Computed values

Within PBE, WCrP4 (Cm) is found to have a mean distance from the Cr site to its 7 nearest neighbours of 2.399 Å.